- Zr$_{2}$Ga/6H-SiC(000$\bar{1}$): r2SCAN with HSE06 band edges (remark: this method failed its lab check) n-type SBH 0.93 eV, p-type SBH 1.98 eV
- AuCu/AlGaN$_{2}$(000$\bar{1}$): r2SCAN with HSE06 band edges (remark: this method failed its lab check) n-type SBH 3.53 eV, p-type SBH 0.65 eV
- Al(111) on YOF(0001) (rhombohedral oxyfluoride structure): r2SCAN+rVV10 with HSE06 band edges n-type SBH 2.07 eV
- CoSi(100)/B$_{4}$C(010): r2SCAN+rVV10 with HSE06 band edges (remark: this method failed a lab check: a barrier's change between two metals on one substrate) n-type SBH 2.40 eV, p-type SBH 1.38 eV
- Mg$_{2}$Cu/InP(001): r2SCAN with HSE06 band edges (remark: this method failed its lab check) n-type SBH -0.07 eV, p-type SBH 1.40 eV
- Pt$_{2}$B(0001)/InGaSb$_{2}$(100) [zincblende (110)]: r2SCAN+rVV10 with HSE06 band edges (remark: this method failed a lab check: a barrier's change between two metals on one substrate) n-type SBH -0.09 eV, p-type SBH 0.20 eV
- YCu2 on AlAs(001): r2SCAN with HSE06 band edges (remark: this method failed its lab check) n-type SBH 0.60 eV, p-type SBH 1.39 eV
- Pm-3m FeCo(110) on P-43m Cu3TaSe4(110): r2SCAN+rVV10 with HSE06 band edges (remark: this method failed a lab check: a barrier's change between two metals on one substrate) n-type SBH 1.20 eV, p-type SBH 1.20 eV
- Sb$_{2}$Te(0001)/In$_{2}$Ge$_{2}$O$_{7}$(010): r2SCAN+rVV10 with HSE06 band edges (remark: this method failed a lab check: a barrier's change between two metals on one substrate) n-type SBH 0.81 eV, p-type SBH 3.07 eV
- ZrTe(10$\bar{1}$1)/rhombohedral Ga$_{2}$O$_{3}$(10$\bar{1}$1): r2SCAN+rVV10 with HSE06 band edges (remark: this method failed a lab check: a barrier's change between two metals on one substrate) n-type SBH 0.35 eV, p-type SBH 4.29 eV
- Ga/ZnS(110): r2SCAN with HSE06 band edges (remark: this method failed a lab check: a barrier's change between two contacts on one III–V crystal; this method failed a lab check: a barrier's change between two nitrides or other such compounds on Si or Ge) n-type SBH 1.00 eV, p-type SBH 2.36 eV
- Pt$_{2}$Si$_{3}$(0001)/RbSmS$_{2}$(10$\bar{1}$4): r2SCAN+rVV10 with HSE06 band edges (remark: this method failed a lab check: a barrier's change between two metals on one substrate; 4f levels left out) n-type SBH 0.79 eV, p-type SBH 2.30 eV